DFT results

Compound, Method, Specific interfacial energy [J/m²]
NiSi2–BeTe(110) interface, DFT-r2SCAN, 1.07